Mg14CdZnO16 (space group P4/mmm) was studied in NEVPT2, where its Ni²⁺ ³T_2 absorption band energy equals 1.164 eV, its Ni²⁺ ³A_2 → ³T_1(F) transition energy equals 2.02 eV and its Ni²⁺ ³A_2 → ³T_1(P) transition energy equals 3.57 eV.

CaZn3O4 (space group Pm-3m, no. 221) was studied in NEVPT2, where its Ni²⁺ ³T_2 absorption band energy equals 0.931 eV, its Ni²⁺ ³A_2 → ³T_1(F) transition energy equals 1.61 eV and its Ni²⁺ ³A_2 → ³T_1(P) transition energy equals 3.21 eV.